Task: estimate the r²SCAN+rVV10 result for CsNaC8Bi4Se2 [C2/m].
Answer: volume per atom 23.1 A^3/atom